When KGeO2H (Cmcm, no. 63) is calculated with G0W0+BSE, the ground-state direct-exciton binding energy is 3.353 eV, the optical gap (lowest bright exciton) is 4.138 eV and the BSE refractive index at 589 nm is 1.538. We ran HSE06+BSE on Sr2InNbO6 (Fm-3m, no. 225) and found that its ground-state direct-exciton binding energy is 1.019 eV, its optical gap (lowest bright exciton) is 4.775 eV and its BSE refractive index at 589 nm is 2.189.